r2SCAN+rVV10 gives CeThO4 (P6_3mc) a magnetic moment of 0.0 μB per atom.